Crystal	Space group	Case	Theory	Remark	Result
WTa	Cmmm, orthorhombic	-	LDA	-	DOS near EF (about ±0.2 eV) 0.657 states/eV per atom; average Fermi velocity 7.142 10⁵ m/s
manganese aluminum germanide (MnAlGe)	-	(100)-oriented film, around 10 angstroms thick, outermost manganese swapped out for chromium	vdW-DF2	-	DOS near EF (about ±0.2 eV) 0.538 states/eV per atom; spin polarisation of the electronic states near the Fermi level -9.34 %; largest single-site spin moment (m_max) 2.818 Bohr magnetons
hexagonal tantalum disilicide	-	(0001) facet, 10.9 Å thick film	r²SCAN	-	DOS near EF (about ±0.2 eV) 0.661 states/eV per atom
Au	Fm-3m	(110) surface, 13.2 Å film	PBEsol	-	DOS near EF (about ±0.2 eV) 0.323 states/eV per atom
Al2CuRh	C2/m, monoclinic	(010) facet, 8.6 Å thick film	PBEsol	-	DOS near EF (about ±0.2 eV) 0.466 states/eV per atom
PtSn4	Ccce	(001) surface, 12.8 Å film	PBEsol	-	DOS near EF (about ±0.2 eV) 0.476 states/eV per atom
AlCo2Ti	P4/mmm, tetragonal	-	PBEsol	-	DOS near EF (about ±0.2 eV) 0.690 states/eV per atom; average Fermi velocity 2.824 10⁵ m/s
L12 PtFe3	Pm-3m, cubic	(111) facet, 6.4 Å thick film	PBEsol	-	DOS near EF (about ±0.2 eV) 1.330 states/eV per atom; spin polarisation of the electronic states near the Fermi level -60.32 %; largest single-site spin moment (m_max) 2.767 Bohr magnetons
AgTe2Se	I4/mmm, tetragonal	(100) facet, 5.8 Å thick film	PBE	-	DOS near EF (about ±0.2 eV) 0.379 states/eV per atom
NiPdGeSi	Pmn2_1, orthorhombic	(010) facet, 5.7 Å thick film	PBE	-	DOS near EF (about ±0.2 eV) 0.550 states/eV per atom
Ti2ZnSn	Pmmm	(110) surface, 4.7 Å film	PBEsol	-	DOS near EF (about ±0.2 eV) 1.298 states/eV per atom
AlPd4RuI2	I4/mmm, tetragonal	nanosheet, 1-layer-thick film	LDA (VWN)	-	DOS near EF (about ±0.2 eV) 0.863 states/eV per atom
hafnium(IV) carbide (HfC)	P6_3/mmc, hexagonal	-	WC	-	DOS near EF (about ±0.2 eV) 0.089 states/eV per atom
Sn3Sc	P6_3/mmc, hexagonal	-	PBEsol	-	DOS near EF (about ±0.2 eV) 0.604 states/eV per atom
CoPtO2	R-3m, rhombohedral	-	PBEsol	doubtful	DOS near EF (about ±0.2 eV) 0.163 states/eV per atom; average Fermi velocity 6.644 10⁵ m/s
VHfN2	P-6m2, hexagonal	(11-20) facet, 7.4 Å thick film	PBE	-	DOS near EF (about ±0.2 eV) 0.679 states/eV per atom